At the HSE06 on r²SCAN geometries level, an O atom (bonded to 2 In and 1 Ga; 3.27 Å from the defect) at interstitial H (charge +1; as a hydroxyl; nearest metals Zn at 2.6 Å, Zn at 2.6 Å, Zn at 2.7 Å, In at 2.9 Å and Ga at 3.1 Å) in amorphous InGaZnO4 (cooled at 270 K/ps) (remark: such values missed their lab check; a learned potential made the glass) shows a quadrupole coupling C_Q of ¹⁷O of 4.34 MHz.
At the PBEsol on r²SCAN+rVV10 geometries level, perovskite SrTiO3 ((001) film at +1% biaxial strain, space group Ima2, pseudocubic axes a ≤ b) (remark: not checked against measurements) shows a mean Born effective charge of O along a of -3.07 e, a mean Born effective charge of O along b of -3.07 e and a mean Born effective charge of O along c of -3.24 e.
At the rev-vdW-DF2//r²SCAN+rVV10 level, the reaction OH(surface) + 1/2 F2(g) → F(surface) + 1/2 O2(g) + 1/2 H2(g) on hydroxylated monoclinic ZrO2(-111), with 4.5 bridging OH per nm², after replacing 1.5 OH per nm² by F (1.33 nm² cell) (remark: not checked against measurements) shows a mean reaction energy (from zero up to this coverage) of -0.81 eV.
At the transition-state theory on rev-vdW-DF2//r²SCAN+rVV10 level, MoO2Br2 adsorbed on a full inhibitor layer of acetic acid (bound by AcOH + OH* → C2H3O2* + H2O; 3.4 per nm²) on a-SiO2 with a surface OH coverage of 4.1 per nm² (A = 1.45 nm² per cell) (remark: not checked against measurements; one patch of a glass that a learned potential made; the slab has a lower form; with estimated vibrations) shows a Arrhenius activation energy of molecular desorption (400 °C) of 0.65 eV, a log10 of the rate constant of molecular desorption in s⁻¹ (250 °C) of 11.6 and a log10 of the rate constant of molecular desorption in s⁻¹ (400 °C) of 13.1.
According to ωB97M-V/SMD//B3LYP-D4, the aqueous cleavage of the Si-O bond of SiF3-OSi(OH)3 (a cluster model of SiO2) by HF with acetic acid (3 further explicit waters, etchant at 1 mol/L, its parts already together, associative path) (remark: this method missed its lab check; the change with temperature is unreliable) has a Gibbs energy barrier at 80 °C (largest rise from the reactants or any minimum reached first) of 37.3 kJ/mol and a log10 of the Eyring rate per bond in s⁻¹ (80 °C, 1 mol/L of preassociated etchant) of 7.4.
According to r2SCAN meta-GGA, an In atom (with a share of the trapped electrons; neighbours O at 2.21, 2.28, 2.32 and 2.48 Å; nearest metal Ga at 2.95 Å; 1.77 Å from the defect) at an O vacancy (charge 0; the missing O was bonded to 2 In and 2 Ga; nearest metals Ga at 1.8 Å, In at 1.8 Å, Ga at 2.2 Å, In at 2.8 Å and Ga at 3.5 Å) in amorphous In-Ga oxide (In:Ga = 1:2) (remark: a learned potential made the glass; includes a lasting rearrangement of the glass) has a gain of s electrons in the atom's sphere (relative to the same atom without the defect) of 0.24.
At the rev-vdW-DF2 level, an adlayer of NH on Al-terminated γ-TiAl(110) (1.37 nm² cell) shows a work function (0.7 per nm²) of 4.12 eV, a mean Bader charge per adsorbate (0.7 per nm²) of -1.52 e, a work function (2.2 per nm²) of 3.85 eV, a mean Bader charge per adsorbate (2.2 per nm²) of -1.54 e, a work function (4.4 per nm²) of 3.44 eV and a work function (6.6 per nm²) of 3.16 eV.
At the HSE06-D3(BJ)//r²SCAN+rVV10 level, the etch step (*Ge)SiF3 + HF(g) → *GeH + SiF4(g) (HF breaking the last Si-Ge back bond; once the site has reacted with 2 F2; Ge in place of two of the site's Si neighbours) on Si(100)-(2×1) passivated with one F per dimer atom (two per dimer) (surface area of 1.18 nm² per cell) (remark: not checked against measurements; other bonds change too) shows a reaction energy (from the separated reactants to the separated products) of -1.15 eV, a reaction energy (from the separated reactants to the adsorbed products, before desorption) of -1.52 eV and a desorption energy of the gaseous product of 0.36 eV.
According to transition-state theory on rev-vdW-DF2//r²SCAN+rVV10 (no better than guessing on published processes), the initial uptake of tetrakis(dimethylamido)hafnium after the inhibitor (dimethylamino)trimethylsilane (100 Pa; a full layer wherever it stays) on bare W(110) versus 4H-SiC(0001), with one OH on each top Si atom (P_prec = 10 Pa) (remark: this method missed its lab check on sticking probabilities; first steps on ideal surfaces, not a film's selectivity; this approach missed its lab check on selectivity; uptake on W(110) may be too high; uptake on hydroxylated SiC may be too high) has a log10 of the uptake rate on W(110) over that on hydroxylated SiC (150 °C) of -13.4, a log10 of the uptake rate on W(110) over that on hydroxylated SiC (250 °C) of -10.7 and a log10 of the uptake rate on W(110) over that on hydroxylated SiC (350 °C) of -8.9.
At the B2GP-PLYP-D3(BJ)//ωB97X-D3(BJ) level, the dissociative attachment process e + ReO3Br → Br⁻ + ReO3 in the gas phase (remark: not checked against measurements) shows a thermochemical threshold energy at 0 K of 0.60 eV.
According to r²SCAN+rVV10, initially bare α-Al2O3(0001), after replacing 7.3 O per nm² by 2 F each (1.37 nm² cell) (remark: a rebuilt layer, which a real surface needn't reach; from a provisional projection) has a mean F-Al ICOHP (added F bonded to 2 Al) of -5.20 eV and a mean F-Al bond order ICOBI (added F bonded to 2 Al) of 0.37.
At the r²SCAN-D4//ωB97X-D3(BJ) level, the gas-phase dissociative electron attachment e⁻ + GaCl(OEt) → Ga(OEt) + Cl⁻ (remark: not checked against measurements) shows a thermochemical threshold energy at 0 K of -1.19 eV.